Calculated properties

r2SCAN run on Rh₂CuGa (space group Fm3̄m) finished: energy to give off solid Ga = 1.62 eV per atom
r2SCAN+rVV10 run on TlLuMg₃S₅ (space group R3m) finished: volume = 23.4 Å³ per atom
PBE run on PbS (space group R3) finished: energy of formation = -0.42 eV per atom [experiment: PbS (Fm-3m): formation enthalpy = -100 kJ/mol (298 K)]
vdW-DF3-opt2 run on SrPtO₃ (space group Cmcm) finished: energy of formation = -1.74 eV per atom
r2SCAN run on CsPt₂Ga₂ (space group I4/mmm) finished: bulk modulus = 20 GPa
r2SCAN+rVV10 run on Ag3CuF6 (space group P-1) finished: net moment = 0.00 μB per atom
r2SCAN run on TlSrLaCuO₅ (space group Aem2) finished: energy of formation = -2.12 eV per atom
r2SCAN run on Fe₂Pd₄As (space group P4̄m2) finished: density = 9.54 g/cm³, energy above competing phases = 126 meV/atom, cohesive energy = 4.22 eV/atom, states at Fermi level = 0.55 per eV per atom
r2SCAN run on KC8Br (space group Pmmm) finished: volume = 15.3 Å³ per atom
r2SCAN+U run on Li3Co2Fe2O8 (space group C2/m) finished: density = 4.61 g/cm³
r2SCAN+rVV10 run on Cu2MoTe4 (space group I-42m) finished: net moment = 0.00 μB per atom
PBE run on CrTi₂MoO₈ (space group Imm2) finished: largest atomic moment = 2.20 μB, magnetisation = 0.00 T, lead of parallel spins over the best other order = -36.8 meV per magnetic atom
r2SCAN run on Er2Rh3Ga (space group R-3m), element: H (remark: 4f levels left out) finished: mean binding energy of H in the voids = 0.27 eV per atom, swelling on filling with H = 7.0 %, H atoms taken up per formula unit = 2, energy above rivals once filled with H = 53 meV per atom, volume that each H atom adds = 3.7 Å³
r2SCAN+U+rVV10 run on CoWCl5 (space group C2/m) finished: calculated least direct gap = 2.24 eV
r2SCAN run on Y₄IrGa₁₂ (space group Im3̄m) finished: energy of formation = -0.65 eV per atom
r2SCAN+D4 run on AlSb₂Te₂Br₅ (space group P1̄) finished: energy of formation = -0.69 eV per atom
r2SCAN run on CaHfF₆ (space group P3) finished: energy of formation = -4.08 eV per atom
r2SCAN run on NdPt₂Zn₄ (space group P4₂/mnm) finished: volume = 17.2 Å³ per atom
HSE06 run on Th₂O₂NH (space group P4̄m2) finished: calculated band gap = 3.47 eV
PBE run on RbCr₂Cl₅ (space group P4/mmm) finished: largest atomic moment = 2.93 μB, magnetisation = 0.00 T, lead of parallel spins over the best other order = -332 meV per magnetic atom
r2SCAN+rVV10 run on Ba₂CdP₂ (space group Cmc2₁) finished: density = 4.93 g/cm³, energy above competing phases = -48 meV/atom, cohesive energy = 3.66 eV/atom
r2SCAN run on C14 Laves phase ThMn2 (space group P63/mmc) finished: largest atomic moment = 3.81 μB, magnetisation = 0.03 T, size of the spin polarisation at Fermi level = 1 %, lead of parallel spins over the best other order = -136 meV per magnetic atom
r2SCAN+U run on LiAgMn₂O₅ (space group C2/m) (remark: the magnetic order is undecided) finished: net moment = 0.67 μB per atom
PBE run on Li₂FeS₂ (space group P3m1) finished: largest atomic moment = 2.87 μB, magnetisation = 0.00 T, size of the spin polarisation at Fermi level = 0.0 %, lead of parallel spins over the best other order = -161 meV per magnetic atom
r2SCAN run on KPt4As2 (space group Cmmm) finished: net moment = 0.00 μB per atom
PBE run on CrMn₃B₄ (space group Pm) finished: density = 6.46 g/cm³, energy above competing phases = 25 meV/atom, cohesive energy = 5.58 eV/atom, states at Fermi level = 0.65 per eV per atom
r2SCAN+rVV10 run on CsRb2Bi (space group Fm-3m) finished: shear modulus = 8 GPa, Young's modulus = 20 GPa
PBE run on β-CrO₂H (space group Pnnm) finished: net moment = 0.00 μB per atom
r2SCAN+U run on rhombohedral CoZrF₆ finished: net moment = 0.00 μB per atom
r2SCAN run on Rb2KFe2S4 (space group Cmcm) finished: volume = 27.4 Å³ per atom
r2SCAN run on Na₂CuFe₃O₈ (space group C2/m) finished: energy of formation = -1.42 eV per atom
r2SCAN run on Heusler Rh₂MnGe finished: centre of the filled Rh d states = -3.31 eV